* Ta₃Mo (#51), (100) surface plane, 9.2 Å slab: optPBE-vdW (remark: doubtful: it includes the strain energy of another functional's geometry) surface energy γ 2.56 J/m^2
* Rb₂OsF₆ (#225), (110) surface plane, 12.2 Å slab: HSE06 (remark: doubtful) calculated direct gap Eg,dir 1.848 eV